Simulation summary

At the r²SCAN+rVV10 level, the 180° domain wall on (010) in polar orthorhombic (Pca21) HfO2 (with the tetragonal pattern reversed and the polar layers in register, which is locally Pbca, at +2% biaxial strain across the polar axis) shows a lav(Hf), domain interior of 2.163 Å, an avg. Hf bond length, DW region of 2.160 Å and a mean bond length of Hf at the moving wall's transition state of 2.152 Å.
At the r²SCAN+rVV10 level, an (110)-oriented 180° domain boundary in polar orthorhombic Hf0.5Zr0.5O2, space group Pca2_1 (a twin that exchanges a and b, by the operation (b,a,-c), cations ordered in planes that alternate along c) shows a lav(Hf), domain interior of 2.144 Å, a lav(Zr), domain interior of 2.159 Å, an avg. Hf bond length, DW region of 2.138 Å, an avg. Zr bond length, DW region of 2.177 Å, a mean bond length of Zr at the moving wall's transition state of 2.184 Å and a mean bond length of Hf at the moving wall's transition state of 2.184 Å.